Simulation summary

single W adatom on the Al(111) surface whose outermost layer is one-quarter Pt by r2SCAN+rVV10 (remark: the adatom is metastable, as it's lower once it enters or rearranges the surface; the added element's arrangement is assumed) -> shortest distance to an Al atom at the most stable adsorption site 2.52 Å, adsorption height at the most stable site, measured from the clean surface's topmost atom 2.02 Å, size of the adatom's Hirshfeld spin moment at its lowest-energy binding site 2.64 μB